When Al1 O5 Re1 (Cc) is calculated with DFT (r2SCAN), the volume is 13 Å³/atom. When Hf2 Ni1 (I4/mcm) is calculated with anisotropic Eliashberg theory in PBEsol, the superconducting temperature by anisotropic Eliashberg theory is 1.7 K. Experimentally, it has a superconducting temperature of 0.87 K (C16). When As1 In1 Te2 (R-3m) is calculated with r²SCAN+rVV10, the formation energy is -0.1 eV/atom. When TlPd2Se3 (R-3m) is calculated with DFT (r2SCAN), the electronic permittivity by r2SCAN is 17.08. We ran r²SCAN with independent particles and HSE06's gap on Ca3AsCl3 (I4132) and found that its spread of the onset of absorption between polarisations is 0.00 eV and its absorption coefficient at 589 nm is 0.00 per μm. We ran r²SCAN with independent particles and HSE06's gap, where absorption reaches 1 per μm on F2 K1 N3 P2 (Pnc2) (gap: HSE06, wavelength: 589, thickness: 500) and found that its photon energy at which absorption reaches 1 per μm is 6.40 eV. When Ag2 Ba3 Te6 (Imm2) is calculated with r²SCAN+rVV10, the density is 6.33 g/cm³, the energy above competing phases is -18 meV/atom and the cohesive energy is 3.77 eV/atom. We ran DFT (r2SCAN) on As2 Mg6 O21 V4 (C2/m) and found that its volume is 12 Å³/atom.